Simulation summary

compound, symmetry, method, result
CaLaIr, I4mm, GGA-PBEsol, "single-crystal elastic constant C44 13.57 GPa; Drude ħω_p (rms average over x, y and z) 2.833 eV; free-carrier plasma energy in the ab plane 3.259 eV; c-axis Drude plasma frequency 1.684 eV; orientation-averaged ρλ product 26.49 10⁻¹⁶ Ω m²; resistivity–mean free path product in the basal plane 20.53 10⁻¹⁶ Ω m²"
Pb6S5Se, "P-3m1, trigonal", LDA, single-crystal elastic constant C44 56.16 GPa; Poisson's ratio νH in the Hill approximation 0.262; polycrystalline longitudinal sound velocity 3.683 km s⁻¹; transverse wave speed cT in a polycrystalline solid 2.092 km s⁻¹; Debye temperature derived from elastic moduli 237.2 K
TiNb2WN4, P3m1, PET-OMAD-S (machine-learned potential), single-crystal elastic constant C44 175.2 GPa; Poisson's ratio νH in the Hill approximation 0.239; polycrystalline longitudinal sound velocity 7.580 km s⁻¹; transverse wave speed cT in a polycrystalline solid 4.436 km s⁻¹; Debye temperature derived from elastic moduli 674.7 K
ScZrP, "P4/nmm, tetragonal", MACE-MPA-0 (machine-learned potential), single-crystal elastic constant C44 58.90 GPa; Poisson's ratio νH in the Hill approximation 0.280; polycrystalline longitudinal sound velocity 6.095 km s⁻¹; transverse wave speed cT in a polycrystalline solid 3.371 km s⁻¹; Debye temperature derived from elastic moduli 421.9 K